First-principles data

Task: estimate the SCAN+rVV10 result for Rh replacing Mg (Rh_{Mg}) in chalcopyrite MgSiAs2 [I-42d] (1 of 16 replaced).
Answer: net spin moment of the cell 0.996 μB and largest spin moment on one atom 0.442 μB